Relaxed structures from a DFT study of these cases:
- an O vacancy with added H near the interface of orthorhombic HfO2(100) on amorphous SiO2
- an O vacancy near the interface of orthorhombic HfO2(100) on amorphous SiO2

They can include metastable forms and reference structures, such as a clean host or a free molecule. Learned potentials proposed many of the starting structures, and made any amorphous part.

A periodic cell (HHf50O173Si37, net moment 1 μB), relaxed in r2SCAN:
261
Lattice="11.2608 0 0 0.0512 11.2991 0 0 0 25.829" pbc="T T T"
O 9.641 7.984 0.006
O 11.158 10.232 0.031
O 6.703 1.084 0.138
O 2.867 6.018 0.173
O 4.929 7.646 0.217
O 9.269 1.911 0.3
O 0.334 6.767 0.33
O 7.232 8.846 0.267
O 4.853 4.144 0.421
O 2.445 10.921 0.384
Hf 2.404 1.845 0.943
Hf 9.073 4.12 0.951
Hf 1.086 4.959 0.953
Hf 3.544 9.3 1.087
Hf 11.252 8.584 1.185
Hf 6.807 10.694 1.249
Hf 4.618 5.877 1.288
Hf 10.426 0.618 1.434
Hf 5.877 2.795 1.352
Hf 8.197 7.387 1.404
O 8.758 10.705 1.743
O 4.226 1.593 1.775
O 10.865 3.686 1.839
O 6.556 6.186 1.871
O 1.852 8.422 1.891
O 0.953 1.093 2.447
O 7.676 3.32 2.416
O 2.021 3.399 2.428
O 5.322 10.051 2.39
O 8.863 5.59 2.572
O 4.154 7.882 2.644
O 9.897 7.904 2.552
O 6.468 1.015 2.72
O 3.226 5.569 2.666
O 10.999 10.194 2.672
O 0.727 6.104 2.947
O 5.298 3.988 3.034
O 7.486 8.628 2.996
O 3.022 10.67 3.014
O 9.771 1.618 3.117
Hf 4.598 0.511 3.596
Hf 0.269 2.842 3.608
Hf 7.038 5.097 3.639
Hf 2.421 7.299 3.611
Hf 9.245 9.662 3.709
Hf 7.923 1.811 4.013
Hf 3.426 4.059 4.013
Hf 10.274 6.28 4.011
Hf 5.639 8.558 3.956
Hf 1.267 10.839 3.974
O 3.484 1.96 4.449
O 10.301 4.219 4.514
O 5.803 6.495 4.474
O 1.252 8.749 4.502
O 8.069 11.053 4.521
O 0.509 1.287 5.015
O 7.274 3.559 5.049
O 9.533 8.079 5.045
O 5.05 10.316 5.006
O 2.738 5.806 5.113
O 1.672 3.537 5.209
O 8.437 5.809 5.199
O 3.924 8.049 5.24
O 6.157 1.295 5.304
O 10.677 10.342 5.255
O 4.657 4.247 5.72
O 0.172 6.511 5.726
O 6.922 8.788 5.684
O 2.46 11.045 5.707
O 9.126 2.019 5.758
Hf 2.299 1.795 6.264
Hf 9.071 4.074 6.281
Hf 4.56 6.324 6.263
Hf 0.076 8.604 6.259
Hf 6.831 10.854 6.267
Hf 10.325 0.632 6.605
Hf 5.841 2.869 6.65
Hf 1.361 5.113 6.645
Hf 8.095 7.401 6.581
Hf 3.641 9.642 6.597
O 6.404 6.208 7.106
O 1.908 8.524 7.142
O 4.119 1.735 7.166
O 10.897 3.956 7.158
O 8.645 10.781 7.16
O 0.836 1.133 7.582
O 9.872 7.929 7.628
O 5.4 10.195 7.622
O 7.615 3.426 7.704
O 3.15 5.637 7.675
O 8.757 5.665 7.82
O 4.268 7.938 7.838
O 11.007 10.17 7.822
O 1.987 3.377 7.902
O 6.501 1.151 7.951
O 0.769 6.239 8.341
O 7.51 8.527 8.332
O 3.073 10.785 8.336
O 9.735 1.74 8.419
O 5.248 3.946 8.412
Hf 4.718 0.639 8.934
Hf 0.185 2.878 8.926
Hf 6.931 5.197 8.889
Hf 2.501 7.392 8.856
Hf 9.204 9.706 8.867
Hf 10.178 6.404 9.175
Hf 1.241 10.798 9.151
Hf 7.9 1.913 9.336
Hf 3.423 4.028 9.316
Hf 5.695 8.661 9.259
O 5.673 6.568 9.676
O 1.262 8.733 9.715
O 10.28 4.337 9.823
O 3.529 1.983 9.931
O 8.243 11.209 9.943
O 0.601 1.227 10.09
O 2.719 5.805 10.24
O 9.578 8.144 10.217
O 5.152 10.414 10.201
O 7.269 3.7 10.39
O 8.38 5.957 10.377
O 10.687 10.333 10.367
O 3.834 8.143 10.516
O 6.149 1.44 10.607
O 1.589 3.531 10.582
O 6.965 8.908 10.948
O 4.628 4.277 11.046
O 0.039 6.563 11.014
O 2.376 10.914 11.006
O 9.103 2.195 11.149
Hf 4.451 6.359 11.425
Hf 2.178 1.577 11.466
Hf 9.004 4.259 11.477
Hf 0.141 8.647 11.453
Hf 6.691 10.915 11.645
Hf 9.953 0.409 11.669
Hf 1.235 5.236 11.825
Hf 8.204 7.536 11.818
Hf 5.889 3.034 12.101
O 6.368 6.325 12.142
Hf 3.294 9.417 12.189
H 1.851 8.059 12.251
O 10.81 3.977 12.497
O 0.295 1.47 12.6
O 8.431 11.025 12.561
O 3.003 5.785 12.817
O 9.853 8.165 12.864
O 10.968 10.288 12.947
O 3.451 1.109 12.955
O 8.767 5.787 12.964
O 5.078 10.379 12.991
O 6.081 1.252 13.118
O 4.598 7.701 13.139
O 1.888 3.303 13.237
O 7.462 3.781 13.204
Si 0.284 2.862 13.393
O 7.264 8.25 13.526
O 4.556 3.446 13.59
Si 6.082 7.198 13.552
Si 4.748 0.523 13.731
O 0.792 5.875 13.743
Si 10.289 9.252 14.008
O 2.609 9.748 14.034
Si 7.807 5.131 14.123
Si 2.273 6.082 14.311
Si 3.16 3.484 14.36
O 6.474 5.984 14.603
O 0.292 8.628 14.794
O 11 2.686 14.857
Si 1.861 8.864 15.136
O 9.176 9.604 15.124
O 2.866 4.85 15.171
O 2.552 7.397 15.181
O 4.721 0.644 15.368
O 2.826 2.323 15.447
O 8.697 4.96 15.457
O 0.383 0.289 15.951
Si 11.026 1.757 16.177
Si 4.071 1.803 16.336
O 9.485 7.341 16.42
O 5.014 3.135 16.498
O 9.474 1.548 16.58
Si 9.195 8.931 16.614
O 1.823 9.511 16.636
Si 9.39 5.755 16.698
O 10.787 5.004 17.038
Si 0.597 10.451 17.118
O 0.549 2.61 17.305
O 7.46 3.085 17.25
O 7.776 9.145 17.415
O 10.453 9.645 17.375
Si 6.001 3.583 17.699
Si 8.642 2.167 17.816
O 3.658 1.373 17.85
Si 11.041 3.794 18.102
O 6.06 5.157 18.109
O 8.602 5.559 18.08
O 0.957 11.256 18.477
O 7.975 0.962 18.65
O 9.678 3.087 18.669
Si 7.059 8.903 18.878
O 5.538 2.753 19.006
Si 7.304 5.797 18.972
O 5.444 9.054 19.159
Si 4.239 1.845 19.311
O 0.661 4.301 19.331
O 7.285 7.367 19.276
O 1.249 6.886 19.669
Si 8.413 0.093 19.935
O 7.782 9.932 19.898
Si 0.333 10.929 19.934
O 10.047 11.284 19.953
O 4.718 0.544 20.116
O 0.507 9.348 20.092
O 3.276 2.657 20.354
O 7.45 5.048 20.389
Si 1.151 5.419 20.354
O 3.059 8.723 20.375
Si 1.529 8.217 20.558
Si 4.667 8.777 20.579
O 2.627 5.1 20.897
O 0.977 0.464 21.112
O 7.995 0.896 21.249
O 5.072 4.348 21.17
O 5.166 7.422 21.319
Si 3.56 3.9 21.396
Si 4.685 0.179 21.698
Si 6.57 4.613 21.668
O 0.177 5.497 21.651
O 5.047 9.905 21.685
O 1.086 7.91 22.09
O 7.215 3.262 22.25
O 3.256 0.451 22.339
Si 7.24 1.667 22.411
Si 1.685 0.675 22.533
O 5.75 1.059 22.535
O 6.481 5.765 22.808
Si 0.451 6.595 22.817
Si 5.446 7.014 22.866
O 3.376 3.672 22.998
O 1.388 2.151 23.131
O 4.068 6.682 23.629
O 1.234 10.892 23.643
O 10.348 6.759 23.662
O 6.16 8.212 23.72
O 8.096 1.407 23.765
O 1.603 6.181 23.857
Si 2.515 2.855 24.107
Si 2.808 6.948 24.647
O 3.315 1.74 24.938
O 2.634 8.477 25.142
Si 5.861 8.679 25.221
Si 1.144 11.073 25.23
Si 7.904 1.927 25.256
Si 10.14 6.434 25.252
O 1.878 3.582 25.471
O 10.633 4.783 25.502
O 7.41 3.427 25.61
O 5.19 10.105 25.603
O 0.586 1.242 25.752
O 8.594 5.891 25.8

A periodic cell (HHf50O173Si37, charge -1), relaxed in r2SCAN:
261
Lattice="11.2608 0 0 0.0512 11.2991 0 0 0 25.829" pbc="T T T"
O 9.646 7.983 0.005
O 11.162 10.228 0.03
O 6.709 1.079 0.135
O 2.872 6.016 0.174
O 4.934 7.64 0.214
O 9.276 1.911 0.291
O 0.342 6.771 0.325
O 7.238 8.848 0.257
O 4.862 4.148 0.41
O 2.449 10.922 0.38
Hf 2.403 1.847 0.948
Hf 9.076 4.121 0.953
Hf 1.091 4.964 0.969
Hf 3.549 9.306 1.097
Hf 11.257 8.584 1.19
Hf 4.623 5.875 1.297
Hf 6.814 10.691 1.253
Hf 10.427 0.621 1.437
Hf 5.878 2.797 1.351
Hf 8.2 7.389 1.403
O 8.764 10.711 1.735
O 4.229 1.596 1.766
O 10.868 3.684 1.835
O 6.563 6.191 1.867
O 1.857 8.422 1.886
O 0.958 1.093 2.442
O 7.677 3.32 2.41
O 2.022 3.399 2.423
O 5.318 10.049 2.38
O 8.867 5.591 2.565
O 4.157 7.877 2.637
O 9.899 7.903 2.55
O 6.467 1.015 2.717
O 3.218 5.567 2.662
O 11.001 10.196 2.67
O 0.727 6.103 2.937
O 5.298 4 3.019
O 7.488 8.643 2.977
O 3.023 10.67 3.001
O 9.772 1.62 3.111
Hf 4.599 0.512 3.598
Hf 0.271 2.844 3.615
Hf 7.046 5.099 3.642
Hf 2.428 7.301 3.619
Hf 9.252 9.662 3.716
Hf 7.926 1.81 4.02
Hf 3.429 4.061 4.02
Hf 10.277 6.281 4.018
Hf 5.644 8.56 3.955
Hf 1.269 10.841 3.977
O 3.49 1.966 4.436
O 10.303 4.221 4.507
O 5.808 6.497 4.463
O 1.254 8.751 4.494
O 8.076 11.056 4.512
O 0.512 1.289 5.008
O 7.275 3.561 5.044
O 9.537 8.08 5.039
O 5.054 10.316 4.99
O 2.742 5.807 5.111
O 1.675 3.539 5.201
O 8.442 5.809 5.191
O 3.925 8.051 5.223
O 6.168 1.293 5.304
O 10.685 10.344 5.256
O 4.664 4.248 5.711
O 0.181 6.514 5.716
O 6.93 8.788 5.661
O 2.47 11.052 5.69
O 9.132 2.021 5.75
Hf 2.296 1.799 6.27
Hf 9.071 4.077 6.292
Hf 4.566 6.329 6.265
Hf 0.079 8.608 6.268
Hf 6.84 10.85 6.275
Hf 10.323 0.635 6.621
Hf 8.098 7.405 6.589
Hf 3.642 9.647 6.593
Hf 5.845 2.868 6.657
Hf 1.362 5.117 6.655
O 4.123 1.732 7.148
O 10.903 3.958 7.146
O 6.408 6.205 7.096
O 1.913 8.526 7.134
O 8.654 10.781 7.154
O 0.841 1.132 7.575
O 9.882 7.926 7.614
O 5.393 10.199 7.593
O 7.619 3.422 7.7
O 3.16 5.636 7.673
O 8.752 5.667 7.812
O 4.282 7.932 7.806
O 11.016 10.17 7.834
O 1.994 3.38 7.892
O 6.505 1.15 7.956
O 0.778 6.236 8.339
O 7.506 8.544 8.296
O 3.069 10.784 8.323
O 9.739 1.745 8.41
O 5.248 3.938 8.407
Hf 2.52 7.392 8.849
Hf 4.715 0.647 8.932
Hf 0.191 2.882 8.931
Hf 6.932 5.19 8.898
Hf 9.223 9.698 8.889
Hf 10.175 6.407 9.186
Hf 1.247 10.782 9.184
Hf 3.426 4.037 9.327
Hf 5.703 8.656 9.251
Hf 7.908 1.908 9.358
O 5.668 6.556 9.666
O 1.275 8.708 9.724
O 10.251 4.317 9.795
O 3.534 2.005 9.917
O 8.291 11.217 9.945
O 0.613 1.224 10.077
O 5.202 10.424 10.145
O 2.723 5.816 10.246
O 9.508 8.129 10.174
O 7.266 3.693 10.393
O 8.36 5.943 10.374
O 10.718 10.295 10.408
O 3.858 8.159 10.472
O 6.149 1.436 10.618
O 1.586 3.554 10.571
O 6.958 8.901 10.933
O 11.212 6.524 11.025
O 2.461 10.96 10.977
O 4.626 4.278 11.051
O 9.108 2.2 11.159
Hf 4.437 6.381 11.434
Hf 2.185 1.601 11.461
Hf 9.015 4.267 11.473
Hf 0.253 8.601 11.52
Hf 9.933 0.383 11.677
Hf 6.644 10.897 11.665
Hf 1.263 5.299 11.841
Hf 8.222 7.549 11.803
Hf 5.886 3.041 12.114
O 6.364 6.346 12.134
H 1.925 7.787 12.154
Hf 3.153 9.367 12.167
O 10.813 4.016 12.503
O 0.3 1.501 12.559
O 8.389 11.033 12.558
O 3.072 5.711 12.881
O 9.857 8.215 12.855
O 3.429 1.158 12.977
O 8.769 5.812 12.966
O 5.039 10.405 12.965
O 10.921 10.386 13.029
O 6.06 1.27 13.134
O 4.582 7.714 13.131
O 1.887 3.326 13.242
O 7.459 3.805 13.207
Si 0.286 2.881 13.369
Si 6.075 7.231 13.532
O 7.255 8.287 13.504
O 4.568 3.458 13.622
Si 4.72 0.528 13.726
O 0.824 5.916 13.757
Si 10.274 9.289 14.017
Si 7.798 5.162 14.113
O 2.641 9.741 14.079
Si 2.307 6.074 14.338
Si 3.157 3.494 14.364
O 6.476 6.026 14.598
O 11.003 2.679 14.835
O 0.287 8.64 14.784
Si 1.858 8.861 15.149
O 9.156 9.6 15.146
O 2.849 4.834 15.223
O 2.555 7.394 15.213
O 4.707 0.638 15.372
O 2.818 2.326 15.453
O 8.681 4.975 15.458
O 0.379 0.285 15.957
Si 11.028 1.758 16.154
Si 4.061 1.798 16.332
O 9.488 7.341 16.447
O 5.011 3.125 16.512
O 9.474 1.556 16.562
Si 9.186 8.928 16.626
Si 9.38 5.753 16.7
O 1.796 9.494 16.661
O 10.776 4.998 17.04
Si 0.581 10.45 17.125
O 0.545 2.609 17.292
O 7.46 3.079 17.261
O 7.763 9.133 17.429
O 10.432 9.654 17.396
Si 5.999 3.571 17.707
Si 8.646 2.156 17.806
O 3.654 1.369 17.855
Si 11.038 3.785 18.095
O 6.055 5.145 18.125
O 8.596 5.552 18.086
O 0.933 11.264 18.485
O 7.992 0.938 18.633
O 9.68 3.071 18.67
Si 7.05 8.892 18.888
O 5.544 2.739 19.017
Si 7.301 5.787 18.98
O 5.436 9.046 19.166
Si 4.237 1.838 19.311
O 0.653 4.291 19.33
O 7.275 7.357 19.291
O 1.235 6.879 19.668
Si 8.403 0.085 19.937
O 7.768 9.925 19.909
Si 0.324 10.927 19.942
O 10.035 11.267 19.994
O 4.714 0.537 20.122
O 0.508 9.347 20.094
O 3.278 2.654 20.356
O 7.454 5.038 20.398
Si 1.143 5.41 20.351
O 3.053 8.706 20.373
Si 1.521 8.208 20.556
Si 4.658 8.768 20.584
O 2.621 5.095 20.89
O 0.971 0.467 21.116
O 7.966 0.909 21.231
O 5.066 4.357 21.168
O 5.164 7.416 21.323
Si 3.556 3.899 21.396
Si 4.676 0.173 21.703
Si 6.563 4.611 21.673
O 0.176 5.488 21.653
O 5.029 9.897 21.691
O 1.079 7.903 22.087
O 3.249 0.455 22.338
O 7.194 3.257 22.262
Si 7.228 1.662 22.416
Si 1.678 0.68 22.538
O 5.743 1.043 22.546
O 6.483 5.764 22.811
Si 0.452 6.587 22.821
Si 5.445 7.012 22.872
O 3.373 3.672 22.996
O 1.382 2.157 23.13
O 4.069 6.674 23.63
O 1.229 10.895 23.643
O 10.35 6.754 23.662
O 6.159 8.213 23.718
O 8.097 1.401 23.76
O 1.61 6.178 23.853
Si 2.511 2.858 24.112
Si 2.811 6.947 24.652
O 3.311 1.738 24.933
O 2.64 8.478 25.136
Si 5.861 8.678 25.223
Si 1.146 11.072 25.233
Si 7.908 1.924 25.254
Si 10.145 6.433 25.255
O 1.88 3.585 25.473
O 10.639 4.785 25.505
O 7.415 3.425 25.602
O 5.19 10.104 25.599
O 0.588 1.242 25.748
O 8.597 5.891 25.794

A periodic cell (HHf50O173Si37, charge +2, net moment 1 μB), relaxed in r2SCAN:
261
Lattice="11.2608 0 0 0.0512 11.2991 0 0 0 25.829" pbc="T T T"
O 11.14 10.228 0.029
O 6.702 1.097 0.142
O 2.814 6.003 0.054
O 4.694 7.781 0.216
O 9.26 1.924 0.317
O 0.322 6.751 0.3
O 7.129 8.82 0.293
O 4.832 4.196 0.447
O 2.433 10.852 0.351
Hf 1.044 4.935 0.949
Hf 2.407 1.846 0.956
Hf 9.05 4.126 0.953
Hf 4.572 5.967 1.232
Hf 11.261 8.57 1.17
Hf 5.861 2.824 1.349
Hf 6.822 10.725 1.256
Hf 10.43 0.617 1.428
Hf 8.18 7.397 1.393
Hf 3.629 9.508 1.355
O 8.761 10.694 1.733
O 4.228 1.586 1.804
O 1.928 8.42 1.762
O 10.847 3.698 1.857
O 6.499 6.222 1.851
O 7.665 3.338 2.421
O 2.008 3.405 2.441
O 0.961 1.089 2.46
O 9.895 7.913 2.541
O 5.365 10.096 2.473
O 3.212 5.587 2.604
O 8.825 5.613 2.573
O 6.488 1.042 2.719
O 4.167 7.92 2.725
O 11.012 10.191 2.665
O 0.716 6.141 2.924
O 7.493 8.618 3.024
O 3.048 10.686 3.038
O 9.774 1.613 3.121
O 5.294 3.957 3.07
Hf 0.263 2.85 3.618
Hf 7.015 5.106 3.635
Hf 2.406 7.296 3.605
Hf 4.664 0.576 3.666
Hf 9.245 9.668 3.703
Hf 7.937 1.832 4.014
Hf 3.421 4.075 3.992
Hf 10.254 6.296 4.003
Hf 5.667 8.559 4.022
Hf 1.247 10.862 3.995
O 3.475 1.977 4.468
O 10.299 4.232 4.515
O 5.808 6.502 4.497
O 1.257 8.759 4.466
O 8.059 11.062 4.529
O 0.503 1.301 5.029
O 9.532 8.09 5.044
O 7.272 3.575 5.055
O 2.743 5.818 5.077
O 5.043 10.336 5.056
O 1.668 3.549 5.214
O 8.436 5.82 5.205
O 10.687 10.352 5.242
O 6.128 1.314 5.286
O 3.938 8.059 5.292
O 4.637 4.253 5.727
O 0.179 6.523 5.709
O 6.923 8.807 5.728
O 2.451 11.049 5.726
O 9.119 2.028 5.766
Hf 0.075 8.606 6.249
Hf 2.3 1.809 6.277
Hf 9.068 4.088 6.282
Hf 4.555 6.324 6.281
Hf 6.824 10.878 6.282
Hf 10.323 0.641 6.604
Hf 1.351 5.119 6.636
Hf 8.094 7.398 6.592
Hf 3.641 9.648 6.626
Hf 5.83 2.893 6.655
O 6.401 6.208 7.114
O 1.902 8.533 7.135
O 4.114 1.736 7.202
O 10.894 3.961 7.169
O 8.641 10.789 7.16
O 0.833 1.134 7.587
O 9.869 7.935 7.63
O 7.61 3.439 7.706
O 3.131 5.646 7.661
O 5.414 10.205 7.692
O 8.761 5.669 7.832
O 10.994 10.172 7.799
O 6.506 1.159 7.927
O 1.985 3.376 7.914
O 4.254 7.951 7.877
O 0.759 6.241 8.334
O 9.743 1.742 8.427
O 5.24 3.953 8.419
O 7.5 8.51 8.359
O 3.076 10.783 8.382
Hf 9.175 9.703 8.849
Hf 0.189 2.882 8.934
Hf 6.928 5.213 8.898
Hf 2.487 7.389 8.863
Hf 4.736 0.636 8.954
Hf 1.22 10.794 9.113
Hf 10.183 6.407 9.181
Hf 7.901 1.927 9.315
Hf 3.418 4.011 9.332
Hf 5.676 8.675 9.3
O 5.67 6.592 9.678
O 1.216 8.732 9.671
O 10.32 4.36 9.856
O 8.207 11.206 9.93
O 3.517 1.934 9.988
O 0.626 1.217 10.093
O 2.723 5.794 10.218
O 9.589 8.149 10.234
O 5.049 10.424 10.329
O 10.646 10.355 10.319
O 7.275 3.704 10.379
O 8.391 5.96 10.385
O 6.156 1.443 10.571
O 1.602 3.502 10.605
O 3.82 8.165 10.556
O 4.636 4.287 11.036
O 0.096 6.612 11.015
O 6.968 8.928 10.959
O 9.101 2.195 11.132
O 2.186 10.776 11.096
Hf 4.447 6.372 11.42
Hf 0.097 8.705 11.386
Hf 2.16 1.53 11.495
Hf 8.995 4.26 11.49
Hf 6.754 10.934 11.639
Hf 9.966 0.427 11.654
Hf 1.205 5.212 11.815
Hf 8.202 7.532 11.841
Hf 5.893 3.029 12.063
O 6.362 6.332 12.135
H 1.863 8.339 12.187
Hf 3.491 9.591 12.201
O 10.803 3.952 12.509
O 0.283 1.45 12.597
O 8.476 11.023 12.571
O 2.963 5.83 12.769
O 9.882 8.153 12.844
O 3.499 0.825 12.876
O 11.009 10.258 12.883
O 8.757 5.778 12.969
O 6.11 1.247 13.079
O 4.603 7.724 13.116
O 5.264 10.308 13.098
O 1.891 3.217 13.235
O 7.445 3.779 13.181
Si 0.268 2.835 13.412
O 4.503 3.322 13.521
O 7.284 8.221 13.545
Si 6.076 7.195 13.556
O 0.789 5.824 13.742
Si 4.837 0.48 13.76
Si 10.345 9.235 13.989
O 2.706 9.743 14.013
Si 7.785 5.12 14.124
Si 2.272 6.063 14.293
Si 3.153 3.433 14.361
O 6.438 5.96 14.587
O 0.37 8.622 14.733
O 10.974 2.62 14.86
O 2.895 4.823 15.121
O 2.593 7.376 15.141
Si 1.931 8.855 15.105
O 9.245 9.597 15.108
O 4.779 0.653 15.376
O 2.842 2.27 15.44
O 8.667 4.933 15.451
O 0.392 0.233 15.969
Si 11.014 1.692 16.189
Si 4.099 1.799 16.348
O 9.496 7.312 16.354
O 5.021 3.146 16.478
O 9.467 1.488 16.603
Si 9.234 8.901 16.596
O 1.886 9.487 16.603
Si 9.399 5.732 16.672
O 10.795 4.962 16.967
Si 0.644 10.387 17.126
O 7.467 3.071 17.235
O 0.557 2.559 17.286
O 7.82 9.139 17.396
O 10.514 9.559 17.369
Si 6.016 3.598 17.68
Si 8.643 2.157 17.823
O 3.685 1.375 17.858
Si 11.058 3.77 18.051
O 6.093 5.177 18.059
O 8.642 5.566 18.073
O 1.021 11.137 18.508
O 9.697 3.089 18.645
O 7.961 0.986 18.688
Si 7.328 5.805 18.945
Si 7.086 8.907 18.858
O 5.537 2.8 19
O 5.468 9.068 19.135
O 0.728 4.3 19.23
Si 4.26 1.867 19.317
O 7.303 7.371 19.256
O 1.296 6.893 19.649
Si 8.434 0.088 19.941
O 7.803 9.929 19.887
O 10.07 11.273 19.9
Si 0.349 10.89 19.96
O 4.754 0.572 20.122
Si 1.129 5.411 20.291
O 0.503 9.325 20.262
O 3.292 2.667 20.365
O 7.443 5.043 20.358
O 3.079 8.731 20.388
Si 1.568 8.184 20.598
Si 4.693 8.796 20.554
O 2.541 5.065 20.976
O 0.975 0.486 21.111
O 5.044 4.42 21.179
O 8.041 0.868 21.28
O 5.196 7.439 21.292
Si 3.551 3.905 21.414
O 0.024 5.498 21.488
Si 6.567 4.623 21.641
Si 4.705 0.186 21.696
O 5.07 9.913 21.671
O 1.198 7.753 22.137
O 7.19 3.258 22.213
O 3.27 0.442 22.341
Si 7.254 1.667 22.402
Si 1.697 0.67 22.524
O 5.772 1.044 22.551
Si 0.39 6.455 22.738
O 6.523 5.787 22.787
Si 5.45 6.999 22.825
O 3.423 3.631 23.021
O 1.402 2.135 23.156
O 4.045 6.55 23.507
O 10.348 6.719 23.645
O 1.243 10.879 23.638
O 1.525 5.791 23.697
O 8.109 1.445 23.768
O 6.022 8.213 23.764
Si 2.535 2.833 24.119
Si 2.709 6.639 24.397
O 2.278 8.21 24.764
O 3.33 1.726 24.975
Si 10.122 6.428 25.237
Si 1.127 11.064 25.22
Si 7.901 1.945 25.256
Si 5.741 8.726 25.251
O 1.888 3.557 25.499
O 10.607 4.767 25.506
O 7.391 3.44 25.624
O 5.146 10.179 25.688
O 0.594 1.231 25.767
O 8.578 5.896 25.8
O 9.63 7.987 25.825
